Computed values

| Compound | Space group | Theory | Absorption cross section per unit volume of a small sphere in water from 400 to 700 nm [μm²/μm³] | Absorption cross section per unit volume of a small sphere in water from 700 to 1350 nm [μm²/μm³] |
|---|---|---|---|---|
| Sc4NiRh2Pd | R-3m, no. 166 | r2SCAN meta-GGA | 23 | 7.9 |